Crystal & Symmetry & Case & Method & Remark & Result \\
\hline
W3MoS5Se3 & P3m1, #156 & +1.6% uniaxial strain along [11-20] & r²SCAN+D3(BJ) & - & ΔE vs. the undeformed cell 3.140 meV atom⁻¹; uniaxial stress (tension positive) 3.273 GPa \\
RbMgSb & P4/nmm & at 1.5 GPa & DFT (r2SCAN) & - & lattice parameter a 4.811 Å; unit-cell parameter c 8.360 Å; ρ_calc 3.973 g/cm3; mean nearest-neighbor separation 3.154 Å; shortest center-to-vertex distance in the Sb coordination polyhedron 2.897 Å; first-shell Sb bond distance (max.) 2.897 Å \\
Pb3Sn2Se2Te3 & R3m & - & DFT (PBEsol) & - & lattice parameter a 4.416 Å; unit-cell parameter c 54.05 Å; ρ_calc 7.640 g/cm3; mean nearest-neighbor separation 3.085 Å \\
Cd6S2SeTe3 & P3m1, #156 & - & Stillinger-Weber (force field) & without LO-TO splitting & maximum zone-center phonon frequency (no LO-TO splitting) 344 1/cm \\
KAuGe2 & P4/mmm, #123 & - & GW (G₀W₀@HSE06) & - & theoretical bandgap 1.47 eV \\
InGaScP3 & P63mc, #186 & on the lattice of InGaAlP3 & HSE12 & - & theoretical bandgap 1.80 eV \\
Ti2Pt2Ag2InAl & P-4m2, #115 & - & DFT (PBEsol) & - & enthalpy of formation -0.52 eV per atom \\
LaSe2 & Immm & +2.25% biaxial strain in the (010) plane & MACE-MPA-0 (machine-learned potential) & - & ΔE vs. the undeformed cell 6.019 meV atom⁻¹; average of the two in-plane principal stresses (tension taken as positive) 1.396 GPa \\
magnesium hexafluorotitanate & Fm-3m, #225 & - & DFT (PBEsol) & without LO-TO splitting & maximum zone-center phonon frequency (no LO-TO splitting) 671 1/cm \\
LiAgSe & P63/mmc, #194 & - & DFT (PBEsol) & - & cell volume per atom 18.5 Å³ per atom \\
Na2HgSnSSe3 & Cm, #8 & - & DFT-LDA & - & electron band mass 0.14 m₀ \\
TiGe & P63/mmc, #194 & - & DFT (PBEsol) & - & density of states within about 0.2 eV of the Fermi energy 0.556 states/eV per atom; average band velocity magnitude at E_F 3.088 10⁵ m/s \\
K2AcLuSe4 & P2/m, #10 & - & MACE-MPA-0 (machine-learned potential) & - & shear modulus (VRH average) 19.73 GPa; VRH Young's modulus 49.25 GPa; Voigt-Reuss-Hill Poisson ratio ν_VRH 0.248; longitudinal sound velocity v_l (polycrystalline) 3.373 km s⁻¹; transverse sound velocity v_t of the polycrystalline aggregate 1.951 km s⁻¹; Debye temperature from elastic wave velocities 203.3 K \\
BaSrBiF & P4/nmm & - & r²SCAN+D3(BJ) & without LO-TO splitting & maximum zone-center phonon frequency (no LO-TO splitting) 206 1/cm \\
Pb5Se4Te & R-3m, #166 & - & PET-MAD-S 1.6 (machine-learned potential) & - & shear modulus (VRH average) 21.87 GPa; VRH Young's modulus 56.50 GPa; elastic stiffness coefficient c11 72.95 GPa; elastic stiffness coefficient c12 25.57 GPa; elastic stiffness coefficient c13 37.14 GPa; elastic stiffness coefficient c33 61.78 GPa \\
ReCu4In & F-43m & - & hybrid DFT (HSE06) & - & lowest Γ-point phonon frequency excluding acoustic modes (imaginary reported as negative) 64.84 1/cm \\
BaSnSeTe & Pmm2, #25 & - & hybrid DFT (HSE06) & - & enthalpy of formation -1.19 eV per atom \\
vanadium digermanide & I4/mmm, #139 & - & PET-OMAD-S (machine-learned potential) & without LO-TO splitting & maximum zone-center phonon frequency (no LO-TO splitting) 242 1/cm \\
Ca2Rh3Ni & R-3m & -2% uniaxial strain along [1-100] & PET-OMat-S (machine-learned potential) & - & ΔE vs. the undeformed cell 3.438 meV atom⁻¹; uniaxial stress (tension positive) -3.199 GPa \\
Rb2MgCdF6 & Fm-3m, #225 & +2.25% biaxial strain in the (001) plane, other dimensions held & DFT-LDA & - & theoretical bandgap 4.70 eV \\
TmAgSe2 & P-421m & - & MACE-MPA-0 (machine-learned potential) & - & cell volume per atom 24.1 Å³ per atom \\
TlGaPBi & Cc, #9 & - & DFT (r2SCAN) & - & density of states within about 0.2 eV of the Fermi energy 0.027 states/eV per atom \\
MgLu2GeO6 & R3 & -2.4% biaxial strain in the (0001) plane & DFT (r2SCAN) & - & lattice parameter a 5.201 Å; unit-cell parameter c 13.81 Å; ρ_calc 8.361 g/cm3; mean nearest-neighbor separation 1.952 Å; shortest center-to-vertex distance in the O coordination polyhedron 1.864 Å; first-shell O bond distance (max.) 2.303 Å \\
BeZnSnPbP4 & I-4 & on the lattice of BeZnSnPbAs4 & HISS & - & theoretical bandgap 1.14 eV \\